DFT results

Within r²SCAN+rVV10//rev-vdW-DF2, the reaction CH3CHC(O)CHC* + O* → CH3CC(O)CHC* + OH* on the Ru(0001) surface (remark: the same calculation in rev-vdW-DF2 missed its lab check) is found to have an activation energy relative to the separately adsorbed reactants of 1.92 eV. Within r²SCAN+rVV10//rev-vdW-DF2, the reaction Mo(C6H6)(CO)3* + O* → Mo(CO)3* + cyclo[CH(O)CHCHCHCHCH]* on Mo(110) (remark: the same calculation in rev-vdW-DF2 missed its lab check; only an estimate, as no saddle converged) is found to have an activation energy relative to the separately adsorbed reactants of 3.52 eV.